LaRhSn (P-62m) was studied in DFT-r2SCAN, where its ħω_p equals 2.7 eV, its rms Fermi velocity √⟨v_F²⟩ equals 0.25 ×10⁶ m/s, its ħω_ln equals 11 meV, its coupling-weighted RMS phonon energy equals 12 meV, its λ⟨ω²⟩ equals 140 meV² and its phonon energy at which the cumulative electron-phonon coupling λ(ω) reaches half its total equals 11 meV. Within DFT-r2SCAN, Al5IrY (P4/mmm) is found to have a ħω_p of 4.7 eV, an rms Fermi velocity √⟨v_F²⟩ of 0.81 ×10⁶ m/s, a ħω_ln of 21 meV, a coupling-weighted RMS phonon energy of 26 meV, a λ⟨ω²⟩ of 170 meV² and a phonon energy at which the cumulative electron-phonon coupling λ(ω) reaches half its total of 22 meV. Within PBEsol+SOC, AuBaGa (P213) is found to have a ħω_p of 1.7 eV, an rms Fermi velocity √⟨v_F²⟩ of 0.35 ×10⁶ m/s, a ħω_ln of 8.1 meV, a coupling-weighted RMS phonon energy of 11 meV, a λ⟨ω²⟩ of 24 meV² and a phonon energy at which the cumulative electron-phonon coupling λ(ω) reaches half its total of 8.6 meV. Within DFT-r2SCAN, ScZr2 (Cmcm) is found to have a ħω_p of 3.1 eV, an rms Fermi velocity √⟨v_F²⟩ of 0.33 ×10⁶ m/s, a sum of the spin-up and spin-down DOS at the Fermi energy of 0.80 per eV per atom, an electron-phonon coupling strength of 0.43, an electron–phonon transport coupling constant λ_tr of 0.45 and a λ_tr-weighted median phonon energy of 17 meV. Within PBEsol+SOC, CoPTa4 (P4/mcc) is found to have a ħω_p of 1.5 eV, an rms Fermi velocity √⟨v_F²⟩ of 0.19 ×10⁶ m/s, a sum of the spin-up and spin-down DOS at the Fermi energy of 0.37 per eV per atom, an electron-phonon coupling strength of 0.28, an electron–phonon transport coupling constant λ_tr of 0.29 and a λ_tr-weighted median phonon energy of 15 meV. Ge2LaRu2 (I4/mmm) was studied in DFT-r2SCAN, where its ħω_p equals 4.0 eV, its rms Fermi velocity √⟨v_F²⟩ equals 0.55 ×10⁶ m/s, its ħω_ln equals 15 meV, its coupling-weighted RMS phonon energy equals 19 meV, its λ⟨ω²⟩ equals 88 meV² and its phonon energy at which the cumulative electron-phonon coupling λ(ω) reaches half its total equals 13 meV. Within DFT-r2SCAN, Al6PtSi4Tb2 (R-3m) is found to have a ħω_p of 4.0 eV, an rms Fermi velocity √⟨v_F²⟩ of 0.75 ×10⁶ m/s, a sum of the spin-up and spin-down DOS at the Fermi energy of 0.21 per eV per atom, an electron-phonon coupling strength of 0.23, an electron–phonon transport coupling constant λ_tr of 0.23 and a λ_tr-weighted median phonon energy of 22 meV. CoMoP2 (P63/mmc) was studied in DFT-r2SCAN, where its ħω_p equals 4.4 eV, its rms Fermi velocity √⟨v_F²⟩ equals 0.47 ×10⁶ m/s, its sum of the spin-up and spin-down DOS at the Fermi energy equals 0.45 per eV per atom, its electron-phonon coupling strength equals 0.48, its electron–phonon transport coupling constant λ_tr equals 0.52 and its λ_tr-weighted median phonon energy equals 18 meV.